Calculated properties

Formula	System	Method	Remark	Formation energy at the electrode's Fermi level (against fcc Al and hcp Ti) [eV]
Al on Ti's site in a stack of monoclinic HfO2(010) between TiN(001) electrodes with 3.7 more O per nm²	in the electrode's outer plane at interface 1, at a site bonded to 5 N + 1 O, 9.4×10¹³ per cm²	DFT-PBEsol	one site in one model; not checked against measurements	1.55